Simulation summary

Al(CH3)3 adsorbed on Ru(0001) precovered with 2.5 acac per nm², 1.59 nm² cell, acac: acetylacetonate
functional: RPBE//rev-vdW-DF2
remark: the same calculation in rev-vdW-DF2 missed its lab check on clean surfaces; an adsorbed state may be short-lived
adsorption energy E_ads (negative = bound): -0.23 eV

Ir(CH2CHCH2)(CO)3 on O-precovered Ir(111) (7.4 O/nm²), lateral cell area: 1.61 nm²
functional: optB88-vdW//rev-vdW-DF2
remark: the same calculation in rev-vdW-DF2 missed its lab check on clean surfaces; a ligand is bound by another atom than usual; an adsorbed state may be short-lived
adsorption energy E_ads (negative = bound): -2.45 eV

Ni(iPr-amd)2 adsorbed on Al/Ni-terminated NiAl(110) precovered with 1.8 CH3CH(CH2)CH3 per nm², 1.64 nm² cell, iPr-amd: N,N'-diisopropylacetamidinate
functional: RPBE//rev-vdW-DF2
remark: the same calculation in rev-vdW-DF2 missed its lab check on clean surfaces
adsorption energy E_ads (negative = bound): 2.46 eV
weakening of adsorption relative to the clean surface (positive if weaker): 1.47 eV

Si2H6 on I-precovered Mo(321) (6.3 I/nm²), lateral cell area: 1.11 nm²
functional: RPBE//rev-vdW-DF2
remark: the same calculation in rev-vdW-DF2 missed its lab check on clean surfaces; the layer rearranges into a higher form than its reference, and a lower one may exist; an adsorbate has partly split; an adsorbed state may be short-lived; it may split as it lands
adsorption energy E_ads (negative = bound): -0.09 eV
weakening of adsorption relative to the clean surface (positive if weaker): 1.78 eV

EtOH adsorbed on bare amorphous HfO2, molecularly adsorbed at 0.84 per nm²
functional: rev-vdW-DF2//r2SCAN+rVV10
remark: not checked against measurements; one small patch, and a learned potential made the glass; at best metastable, as a reacted form is lower in r2SCAN+rVV10
adsorption energy (negative if bound): -1.77 eV

Rh(MeCp)(chd) adsorbed on Rh(111) precovered with 5.7 NH per nm², 1.57 nm² cell, chd: 1,3-cyclohexadiene
functional: rev-vdW-DF2
remark: this method missed its lab check on clean surfaces
adsorption energy E_ads (negative = bound): -0.84 eV

HNMe2 adsorbed on bare anatase TiO2(001), molecularly adsorbed at 0.78 per nm²
functional: HSE06-D3//r2SCAN+rVV10
remark: the real surface's reconstruction is left out; the surface is metastable, as it has a lower form; a bond of the surface opens
adsorption energy (negative if bound): -2.23 eV